Computed values

crystal, system, theory, remark, result
clean TiN(100), "surface Ti atom (bonded to H and 5 N; 0.1 Å below the adsorbate-free surface's top heavy atom; one of 4 alike) beside reacted trisilylamine (rearranged), adsorption density 0.86 nm⁻²", PBEsol ΔSCF on r2SCAN+rVV10 geometries, "its lab check passed, but had no case like this; other products may be lower", core-level Ti 2p3/2 binding-energy shift (relative to the substrate's own line) -0.05 eV
an extra Al atom in amorphous MgSiO3, "charge 0, mean over cells' lowest sites", HSE06 on r2SCAN geometries, not checked against measurements; a learned potential made the glass; charge or spin leaves the guest in some cells; an electronic state is unsure; the glass settled further in some cells, solution energy (against a free Al atom) -2.30 eV
gas-phase dissociation ZrCl3(NMe2)⁻ → ZrCl2(NMe2) + Cl⁻, -, ωB97M-V//ωB97X-D3(BJ), not checked against measurements, dissociation energy at 0 K 2.50 eV
isolated neutral Sr–Lu atom pair, "most stable electronic state found, E = 0 for the dissociated atoms", scalar-relativistic Hartree-Fock, not checked against measurements, interaction energy (0.8 Å apart) 561.4 eV; interaction energy (0.9 Å apart) 352.2 eV; interaction energy (1 Å apart) 227.3 eV; interaction energy (1.1 Å apart) 150.4 eV; interaction energy (1.2 Å apart) 101.3 eV; interaction energy (1.3 Å apart) 69.80 eV
"monatomic O adsorbed on the OH- and H-covered (10-10) face of GaN (one OH on every outermost Ga, one H on every outermost N)", 1.01/nm² coverage, r2SCAN+rVV10, not checked against measurements; a bond of the surface opens, adsorption energy (negative if bound) -2.25 eV; adsorption energy (against half a free O2 molecule) 0.58 eV
bare W(110), "methoxo(methyl)bis(methylcyclopentadienyl)hafnium adsorbed on a full inhibitor layer of bis(dimethylamino)dimethylsilane (bound by SiMe2(NMe2)2 → SiC4H12N* + C2H6N*; 1.3 per nm²), less one molecule per cell,, 1.48 nm² cell", transition-state theory on optB88-vdW//r2SCAN+rVV10, not checked against measurements; with estimated vibrations, Arrhenius activation energy of molecular desorption (250 °C) 1.60 eV; log10 of the rate constant of molecular desorption in s⁻¹ (150 °C) 3.0; log10 of the rate constant of molecular desorption in s⁻¹ (250 °C) 6.7; log10 of the rate constant of molecular desorption in s⁻¹ (350 °C) 9.1
reaction Ru(C6H6)(chd)(g) + 12 HCOOH(g) → Ru(s) + 24 CO(g) + 19 H2(g), "chd: 1,3-cyclohexadiene", ωB97M-V with measured sublimation enthalpies, this method missed its lab check, reaction enthalpy at 298 K 17.65 eV
gaseous MoOF2, 10 Pa in 100 Pa of N2, unimolecular rate theory on CCSD(T)//PBE0-D3(BJ), the same calculation in ωB97M-V missed its lab check on main-group rates, log10 of an upper bound on the total one-step unimolecular decomposition rate in s⁻¹ (100 °C) -59.4; log10 of an upper bound on the total one-step unimolecular decomposition rate in s⁻¹ (200 °C) -44.1; log10 of an upper bound on the total one-step unimolecular decomposition rate in s⁻¹ (300 °C) -34.2; log10 of an upper bound on the total one-step unimolecular decomposition rate in s⁻¹ (400 °C) -27.3
V_O–2H complex near the interface of a-Al2O3 on a-In3GaZn2O8, "within non-crystalline Al2O3, 0.4 Å from interface no. 2", r²SCAN, one site in one model; the passivant doesn't stay bonded at the defect; the defect moves or rebonds away from this site; includes a wider rearrangement of the stack; its depth differs with its charge; the same calculation in HSE06 missed its lab check, transition level above valence band of amorphous In3GaZn2O8 (+4/+2) 1.15 eV
bare Ru(0001) versus β-Si3N4(0001) with 6.0 OH and 6.0 NH per nm², "initial uptake of (1-ethyl-1,4-cyclohexadiene)(ethylbenzene)ruthenium with no inhibitor, precursor at 10 Pa", transition-state theory on optB88-vdW//r2SCAN+rVV10 (no better than guessing on published processes), "r2SCAN+rVV10 missed its lab check on sticking probabilities; first steps on ideal surfaces, not a film's selectivity; the limits are for a further step that takes 1 s or no time; the slab has a lower form; this approach missed its lab check on selectivity; uptake on Ru(0001) may be too high; uptake on hydroxylated Si3N4 may be too low", lower limit of log10 of the uptake rate on Ru(0001) over that on hydroxylated Si3N4 (150 °C) 6.8; lower limit of log10 of the uptake rate on Ru(0001) over that on hydroxylated Si3N4 (250 °C) 6.7; lower limit of log10 of the uptake rate on Ru(0001) over that on hydroxylated Si3N4 (350 °C) 6.6; upper limit of log10 of the uptake rate on Ru(0001) over that on hydroxylated Si3N4 (150 °C) 15.0; upper limit of log10 of the uptake rate on Ru(0001) over that on hydroxylated Si3N4 (250 °C) 15.9; upper limit of log10 of the uptake rate on Ru(0001) over that on hydroxylated Si3N4 (350 °C) 16.6
gaseous GeCl2Br, name: bromodichlorogermyl radical, ωB97M-V//ωB97X-D3(BJ), not checked against measurements, vertical ionization energy 9.45 eV; adiabatic ionization energy 8.36 eV; vertical electron affinity 2.94 eV; adiabatic electron affinity 3.87 eV; anion vertical detachment energy 4.45 eV
gaseous SnCpMe3, -, PBE0-D3(BJ), -, dipole moment 1.78 D; HOMO energy -6.08 eV; calculated HOMO-LUMO gap 5.66 eV; zero-point energy 501.2 kJ/mol; standard entropy at 298 K 479 J/(mol K); harmonic wavenumber of the strongest infrared band 780 cm-1
reaction Mo(Cp)* + H* → Mo* + CpH* on Mo(110), -, harmonic transition-state theory on rev-vdW-DF2, "this method missed its lab check on barriers; the saddle is only one stage's, and another may be higher; the barrier may be far too high, as the path may not begin at the reactant's lowest pose; DFT didn't follow the whole path", "log10 of the forward rate constant in s⁻¹ (200 °C, per site at unit coverages) 2.1; log10 of the forward rate constant in s⁻¹ (300 °C, per site at unit coverages) 3.9; log10 of the forward rate constant in s⁻¹ (400 °C, per site at unit coverages) 5.2; log10 of the backward rate constant in s⁻¹ (300 °C, per site at unit coverages) 10.8"
isolated neutral Rh–In atom pair, "most stable electronic state found, E = 0 for the dissociated atoms", scalar-relativistic CCSD(T), not checked against measurements, interaction energy (1.5 Å apart) 26.54 eV; interaction energy (1.6 Å apart) 15.95 eV; interaction energy (1.8 Å apart) 4.578 eV; interaction energy (2 Å apart) -0.058 eV; interaction energy (2.2 Å apart) -1.648 eV
EtNH2 adsorbed on bare Ir(111), 0.98 intact molecules per nm², r2SCAN+rVV10, this method missed its lab check, adsorption energy (negative if bound) -1.73 eV
"slab model of the monoclinic ZrO2 (-111) surface (P21/c, free-standing, 5 cation layers)", surface loading of 2 H2O for every 44 Å² of each face, r2SCAN+rVV10, not checked against measurements, "spacing between cation layers 1 and 2 (counted from the surface, mean of both faces) 3.165 Å; spacing between cation layers 2 and 3 (counted from the surface, mean of both faces) 3.173 Å"